Q: What does HSE give for a (112̄0) slab of trigonal Al₂LaBaGe₂ in P3̄m1, no. 164 (6.4 Å slab)?
A: The calculated E_gap is 0.00 eV.

Q: What does HSE give for HfZrMo2Si2 in Pmn21?
A: The calculated E_gap is 0.00 eV.

Q: What does HISS give for triclinic Cu₁₃Ni₂ in P1̄, no. 2?
A: The calculated E_gap is 0.00 eV.

Q: What does HSE give for tetragonal CuPd₂Hf in P4/mmm, no. 123?
A: The calculated E_gap is 0.00 eV.

Task: estimate the HSE result for a (101̄0) slab of rhombohedral GaIn₂AgSc₄ in R3̄m, no. 166 (4.2 Å slab).
Answer: calculated E_gap 0.00 eV

Task: estimate the HSE result for a (010) slab of monoclinic NiRuMo in P2₁/m, no. 11 (10.6 Å slab).
Answer: calculated E_gap 0.00 eV

Q: What does GGA-PBEsol give for the (100) surface of SrAuZn2Sn in I4mm (6.7 Å film)?
A: The calculated E_gap is 0.00 eV.

Task: estimate the HSE result for tetragonal HgAg₂GeTe₄ in I4̄, no. 82.
Answer: calculated E_gap 0.52 eV

Task: estimate the HSE12 result for orthorhombic Au₂TaNb₂ in Fmmm, no. 69.
Answer: calculated E_gap 0.00 eV

Task: estimate the HSE result for the (100) surface of CdHg2STe2 in Imm2 (6.7 Å film).
Answer: calculated E_gap 1.27 eV

Task: estimate the HSE result for the (110) surface of Ru4GeSi3 in P4/mmm (8.3 Å film).
Answer: calculated E_gap 0.00 eV

Task: estimate the AM05 result for tetragonal Al₄Rh₂Ru₄TiTa in I4mm, no. 107.
Answer: calculated E_gap 0.00 eV

Task: estimate the r²SCAN result for a thin (101̄1)-oriented layer of Sn₄Ir₃ (ca. 7 Å thick, outermost tin exchanged for germanium).
Answer: calculated E_gap 0.00 eV

Task: estimate the HSE result for monoclinic BaSeAs₂O₈ in C2/m, no. 12.
Answer: calculated E_gap 3.46 eV

Task: estimate the r²SCAN result for monoclinic PbSn₄Ge₃Se₂Te₆ in Pm, no. 6.
Answer: calculated E_gap 0.31 eV

Task: estimate the WC result for monoclinic Rb₂Se₅ in C2/m, no. 12.
Answer: calculated E_gap 0.50 eV

Q: What does DFT-LDA give for a (101̄0) slab of hexagonal In₃NiPt₂La₃ in P6̄2m, no. 189 (19.7 Å slab)?
A: The calculated E_gap is 0.00 eV.

Q: What does PBEsol+DMFT give for orthorhombic Ni₂CoRu₄ in Fmm2, no. 42?
A: The calculated E_gap is 0.00 eV.

Q: What does HSE give for a thin (101̄1)-oriented layer of AgPt (~9 Å slab cut parallel to {20-21} of the hexagonal parent structure, with Zn occupying the outermost Ag sites)?
A: The calculated E_gap is 0.00 eV.

Task: estimate the B1WC result for monoclinic Zn₂BaCs₂S₄ in C2/m, no. 12.
Answer: calculated E_gap 3.14 eV

Q: What does HSE03 give for Ba2ScO4 in I4/mmm?
A: The calculated E_gap is 0.00 eV.

Task: estimate the HSE result for Rb2LaInO4 in P2/m.
Answer: calculated E_gap 3.37 eV

Task: estimate the HSE result for the (110) surface of CuV2O6 in P-1 (9.6 Å film).
Answer: calculated E_gap 3.09 eV

Task: estimate the HSE result for a (001) slab of monoclinic Mo₂Ta₅ in C2/m, no. 12 (21.5 Å slab).
Answer: calculated E_gap 0.00 eV